crystal, system, method, remark, impurity-induced excess boundary resistance (resistance × area) [fΩ m²], area-normalized resistance [fΩ m²], mean electron reflection probability [%], Landauer conductance per unit area [×10¹⁵ S/m²]
Al solute at the bcc Mo Σ3 (110) twist boundary, "substituting for Mo, 2.37 solute atoms per nm²", PBEsol + Landauer transport, the same calculation in r2SCAN missed its lab check on pure metals' clean boundaries; the solute hardly binds there; the solute's site lies off the boundary plane; may not be converged, 0.164, 0.905, 52.0, 0.5748